Simulation summary

Crystal	Case	Method	Remark	Shortest bond length Ge-Ge [Å]	Longest bond length Ge-Ge [Å]	Bond length Ge-Cl (to the adsorbate) [Å]
OH/H-terminated Ge(100)-(2×1) (one of each per dimer, all OH on the same side of the dimer row)	surface Ge atom (bonded to 3 Ge, and to Cl of the adsorbate; 1.7 Å below the adsorbate-free surface's top heavy atom) beside reacted Cl2 (split into Cl (on Ge) and Cl (with no bond to the surface)), coverage 0.78 per nm²	r2SCAN+rVV10	other products may be lower	2.44	2.55	2.22